Simulation summary

1. B1 SrSe, neutral Se monovacancy (V_Se), 32-atom host supercell, Se-rich regime: DFT-r2SCAN defect formation enthalpy ΔHf 5.20 eV